{"formula": "AlAsGaN", "sg": "P2221", "xc": "HSE06", "remark": "doubtful: it includes the strain energy of another functional's geometry", "ΔHf [eV per atom]": -0.40}
{"formula": "Al2CoFe", "sg": "I41/amd", "case": "Ni incorporated on the Fe sublattice, 25% Ni", "xc": "PBEsol+DMFT", "largest screened d-shell local moment in the paramagnetic phase [Bohr magnetons]": 0.346, "largest instantaneous d-electron local moment [Bohr magnetons]": 1.622}
{"formula": "CaNi2O5", "sg": "Pmmn", "case": "Cu substituting for Ni, 1 in 8", "xc": "HSE06", "electronic DOS in a window of about ±0.4 eV centered on the Fermi energy [states/eV per atom]": 0.007, "M_tot per cell [Bohr magnetons]": 7, "largest atomic spin magnetic moment [Bohr magnetons]": 0.864}
{"formula": "Mn2AlSi", "sg": "P4/mmm", "case": "(110) surface, 8.1 Å film", "xc": "HSE06", "computed Eg [eV]": 0.00}
{"formula": "Al4Co3Cu", "sg": "P2/m", "xc": "r2SCAN", "ΔHf [eV per atom]": -0.34}
{"formula": "Co2CuNi3 (0001)", "sg": "P-3m1", "case": "12.1 Å film", "xc": "r2SCAN", "surface energy [J/m2]": 1.91}
{"formula": "Ba4O6Pt", "sg": "R-3c", "xc": "HSE06", "computed widest DOS gap near the Fermi level EF [eV]": 3.390, "computed HOMO-LUMO gap [eV]": 3.390}
{"formula": "HgS3Zn2", "sg": "R3", "case": "neutral antisite Zn on the Hg sublattice (site 1 of 2), 24-atom cell, from the pure elements", "xc": "PET-MAD-S 1.6 (machine-learned potential)", "formation energy [eV]": -1.68}